Calculated properties

| crystal | space group | theory | calculated direct gap E_g,dir with spin-orbit coupling included [eV] | observed |
|---|---|---|---|---|
| Li2HgSnSe4 | #121 | r2SCAN+rVV10 | 1.15 | Li2HgSnSe4 (Pmn21): band gap 1.93 eV (single crystal) |
| Bi3In5S12 | #12 | r2SCAN | 1.60 | - |
| C15H11IO2S | #2 | r2SCAN+rVV10 | 2.82 | - |
| Li2SrPbO4 | I-42m | r2SCAN | 2.10 | - |
| YTaNi2Sn2 | #31 | r2SCAN | 0.54 | - |
| Sr2Sn(OH)8 | #14 | r2SCAN+rVV10 | 4.63 | - |
| strontium hafnium sulfide (SrHfS3) | #11 | r2SCAN | 1.34 | - |
| KTlGeS3 | #12 | r2SCAN+rVV10 | 2.28 | - |
| RaCaCl4 | P2/c | r2SCAN+rVV10 | 5.77 | - |
| δ-Lu6UO12 | - | r2SCAN | 1.69 | - |
| Na3I2Br | #139 | r2SCAN+rVV10 | 4.13 | - |
| Li4US5 | #87 | r2SCAN | 0.97 | - |
| MgSb | #61 | r2SCAN+rVV10 | 0.70 | - |
| AuBrF2 | #12 | r2SCAN+rVV10 | 1.65 | - |
| Na2PbInBr5 | #36 | r2SCAN+rVV10 | 2.55 | - |
| RaPbSi2O6 | #63 | r2SCAN | 4.32 | - |